Calculated properties

At the r2SCAN+U level, Eu3As2S8 (No. 167) shows an average spin moment per Eu atom including induced moments of 6.98 μ_B.